Calculations on CH3OH* on Al-terminated D0₂₃ (tI16) ZrAl3(110) with r2SCAN+rVV10//rev-vdW-DF2 (remark: the same calculation in rev-vdW-DF2 missed its lab check on binding energies) yield a free energy of adsorption with harmonic vibrational contributions at 200 °C and 10 Pa of 0.31 eV, a free energy of adsorption with harmonic vibrational contributions at 300 °C and 10 Pa of 0.55 eV and a free energy of adsorption with harmonic vibrational contributions at 400 °C and 10 Pa of 0.78 eV.